DFT results

C3 Ge1 Si4 (Cm, monoclinic), [100], [010] shear strain component = +2.4% by PET-OMat-S (machine-learned potential) → energy difference ΔE with respect to the unstrained lattice 2.369 meV atom⁻¹, shear stress τ 2.425 GPa
C2 Pb1 Si2 Sn1 (P3m1, trigonal), (0001)-plane biaxial strain: -1.5% by rev-vdW-DF2 → out-of-plane strain ε_⊥ for the (0001) orientation 0.175 %
Ga3 Mg2 O8 Sc1 (Cm, monoclinic) by LDA (remark: doubtful: it includes the strain energy of another functional's geometry) → ΔE_f -2.72 eV per atom
Mo2 Re1 S6, 2D slab by PBEsol → ΔE_f -0.75 eV per atom
La2Ti2O7 pyrochlore by MACE-MPA-0 (machine-learned potential) → lowest ω_opt(Γ) (< 0 if imaginary) -148.7 cm-1
NbTaTi2Si4 (Pmmm) by vdW-DF-cx → density of states N(E) averaged over approximately E_F ± 0.2 eV 0.455 states/eV per atom
Al1 In1 Sb2 (P-4m2, tetragonal), +1% [100] uniaxial strain by PBEsol → atomic volume 32.0 A^3/atom
As1 Ga3 P2 (Imm2, orthorhombic) by PBE → lattice parameter along the a axis 3.949 Å, length of lattice vector b 11.85 Å, cell length c 5.586 Å, ρ 4.398 g/cc, mean nearest-neighbour (NN) spacing 2.399 Å